Calculated properties

formula	space group	system	theory	remark	result
2H-MoS2	P63/mmc	Co on Mo's site	r2SCAN+rVV10 with HSE06 band edges	-	number of unpaired spins in charge state 0 3; number of unpaired spins in charge state -2 5
ScHf3Si4	Pm	(001) surface, ending in half a plane of Sc over Hf	r2SCAN meta-GGA	-	work function φ 3.56 eV
Mn0.25Co0.75Pt3	Pm-3m	random alloy	r2SCAN meta-GGA	-	formation energy per atom -0.23 eV/atom
kyawthuite (BiSbO4)	C2/c	Cr_Sb defect, under the most favorable growth conditions for the defect	r2SCAN with HSE06 band edges	-	formation energy for EF in the middle of the band gap 1.50 eV
Sr2ZrO4	Pbam	Zr_Sr defect	r2SCAN with HSE06 band edges	further charges may be stable	0–0 transition energy for hole capture starting from charge state +1 4.39 eV; lattice reorganization energy λ (h⁺ capture, initial q = +1) 1.04 eV; mean phonon energy Eph for capture of a hole by the +1 charge state 60 meV; lower limit of the Huang-Rhys parameter for hole capture at q = +1 17.3; classical energy barrier for hole capture by multiphonon emission at charge +1 2.69 eV; vertical emission energy for radiative hole capture by the +1 state 3.35 eV
Sr3Cu2Fe2O5S2	I4/mmm	-	r2SCAN meta-GGA	-	distance between the nearest iron and oxygen atoms 1.88 angstrom; distance between the nearest copper and sulfur atoms 2.40 angstrom; distance between the nearest strontium and oxygen atoms 2.52 angstrom
Li3TlTiS4	P-43m	V_Tl defect, under the most favorable growth conditions for the defect	r2SCAN+rVV10 with HSE06 band edges	further charges may be stable	formation energy for EF in the middle of the band gap 0.50 eV
Sr3AlSb3	Cmce	Si on Al's site	HSE06 hybrid DFT	-	E(+1/0) - E_VBM 0.95 eV; E_CBM - E(+1/0) 0.08 eV